First-principles data

Compound; Symmetry; Case; Method; Remark; Result
zinc-blende SiGe; -; Zn interstitial (Zn_i), ordered alloy, total magnetic moment 0 μB for q = +2 and 1 μB for q = +1; HISS; such values missed their lab check; "vertical PL energy, conduction band electron captured by the defect at q = +2 1.00 eV; vertical defect-to-conduction-band transition energy, initial charge +1 1.03 eV; vertical optical emission energy, defect to valence band, charge +1 before capture 0.32 eV; optical ionization energy (vertical) for hole detrapping from charge +2 0.35 eV"
gaseous W(CO)4(NH3)⁺; -; doublet, cation of: amminetetracarbonyltungsten; ωB97X-D3(BJ); -; zero-point energy correction 1.941 eV
silanol-terminated SiO2 (α-cristobalite, (101) face) with 4.9 single ≡Si–OH sites per nm²; -; "O atom (in C12H29HfO4; bonded to H, C and Hf; donating an H bond to O) of reacted Hf(OiPr)4 (turned into C12H29HfO4 (with H from the slab, on O)), coverage = 0.61/nm2"; HSE06 ΔSCF on r2SCAN+rVV10 geometries; "not checked against measurements; other products may be lower"; core-level O 1s binding-energy shift (relative to O bonded to C and Hf in gaseous Hf(OiPr)4) 2.07 eV
amorphous HfO2 surface bearing 6.7 OH groups per nm²; -; "reaction [C2H5O]* + HfI4 → I* + [C2H5O]HfI3 at a full inhibitor layer of ethanol (bound by EtOH + OH* → C2H5O* + H2O; 5.9 per nm²), 1.19 nm² supercell"; HSE06-D3(BJ)//r2SCAN+rVV10; "not checked against measurements; one patch of a glass that a learned potential made; other bonds change too"; ΔE_rxn (separated reactants → separated products) -0.09 eV
amorphous SiO_x (x = 1.5) in a supercell of composition Si44O66; -; reaction Si-Si + NH3 → Si-NH2 + H-Si of one molecule with one Si-Si bond, at one 2.42 Å bond picked for a low transition state, with the attacked Si bonded to 2 O and 2 Si, and the leaving Si to 2 O and 2 Si at angles of 102°, 111° and 117° to the bond, with the molecule beside it, before it reacts; r2SCAN+rVV10; the glass is a bond-switching model; "partial charge of the attacked silicon from Bader analysis 2.14 e; QTAIM charge of the leaving Si atom 1.61 e; net Bader charge on the reacting molecule's N -1.31 e; transferred-H Bader charge 0.44 e"
amorphous InGaZnO4 of low density (5.24 g/cm³); -; "O atom (neighbours Ga at 1.83 Å (which has 4 O), Zn at 1.90 Å (3 O), In at 2.07 Å (6 O); 2.95 Å from the defect) at an O vacancy holding one H (charge -1; as H on metal; the missing O was bonded to 2 Ga and 2 Zn; nearest metals Ga at 1.8 Å, Zn at 2.5 Å, Ga at 2.9 Å, In at 3.3 Å and Zn at 3.5 Å)"; LAK ΔSCF on r2SCAN geometries; "not checked against measurements; a learned potential made the glass; it may ionize in a larger cell; metals trap two of the electrons, and in HSE06 such forms are almost never as stable as charge +1; includes a lasting rearrangement of the glass; without the cell's charged background, about 0.2 eV higher per unit of positive charge"; O 1s binding energy relative to the average for oxygen in the defect-free film -0.54 eV
C_S in free-standing monolayer 1T-ZrS2; -; -; r2SCAN+rVV10 + SOC; "one charge is never the lowest in HSE06 (negative U); such values missed their lab check"; "charge-state transition level (+/2+) referenced to the VBM 0.45 eV; charge-state transition level (+/2+) under the CBM 1.04 eV; (+2/+1) transition level referenced to vacuum -6.31 eV; charge-state transition level (2-/-) referenced to the VBM 0.77 eV; charge-state transition level (2-/-) under the CBM 0.72 eV; (-1/-2) transition level referenced to vacuum -5.99 eV"
amorphous form of In2O3; -; In atom (bonded to 6 O at 2.06 to 2.45 Å), no defects, quench #2; HSE06 on r2SCAN geometries; "such values missed their lab check, which had only other elements; a learned potential made the glass"; ¹¹⁵In C_Q -285 MHz
clean (111) facet of Cu; -; "reaction RuO4 → RuO3* + O* at a full inhibitor layer of 1,3-dimethylimidazol-2-ylidene (bound by IMe → C5H7N2* + ½ H2; 3.4 per nm²), 1.48 nm² supercell"; optB88-vdW//r2SCAN+rVV10; "not checked against measurements; the inhibitors move aside, over an unknown barrier"; "transition-state energy relative to the separated reactants -1.70 eV; E_a from the adsorbed state 0.92 eV; change in transition-state energy on inhibition, inhibited minus uninhibited, most favourable site on each surface 0.19 eV; final-state energy with products adsorbed, relative to reactants at infinite separation -2.25 eV"
a-InGaZnO (In:Ga:Zn = 1:3:6); -; "In atom (bonded to 5 O; 3.81 Å from the defect) at an O vacancy holding one H (charge -1; as H on metal; the missing O was bonded to 1 Ga and 3 Zn; nearest metals Zn at 1.4 Å, Zn at 1.4 Å, Zn at 1.6 Å, Zn at 3.4 Å and Zn at 3.4 Å)"; HSE06 on r2SCAN geometries; "such values missed their lab check, which had only other elements; a learned potential made the glass; metals trap two of the electrons, and in HSE06 such forms are almost never as stable as charge +1"; ¹¹⁵In C_Q 227 MHz
B4C; Cm; Ti interstitial (Ti_i); r2SCAN with HSE06 band edges; "a lower state may be missing; a charge may not be stable"; max. stable charge state q 4 e
pristine Ru(0001) compared to a-SiO2 with a surface OH density of 4.1 per nm²; -; initial uptake of Mo(C6H6)2 with no inhibitor, p_precursor = 10 Pa; transition-state theory on r2SCAN+rVV10 (no better than guessing on published processes); "this method missed its lab check on sticking probabilities; first steps on ideal surfaces, not a film's selectivity; one patch of a glass that a learned potential made; the limits are for a further step that takes 1 s or no time; the slab has a lower form; this approach missed its lab check on selectivity; uptake on Ru(0001) may be too high; uptake on SiO2 may be too low"; "lower limit of log10 r_uptake(Ru(0001)) − log10 r_uptake(SiO2) at 150 °C 4.4; lower limit of log10 r_uptake(Ru(0001)) − log10 r_uptake(SiO2) at 250 °C 4.4; lower limit of log10 r_uptake(Ru(0001)) − log10 r_uptake(SiO2) at 350 °C 4.4; upper end of the range of log10(rate on Ru(0001) / rate on SiO2) for uptake at 150 °C 7.3; upper end of the range of log10(rate on Ru(0001) / rate on SiO2) for uptake at 250 °C 9.4; upper end of the range of log10(rate on Ru(0001) / rate on SiO2) for uptake at 350 °C 10.7"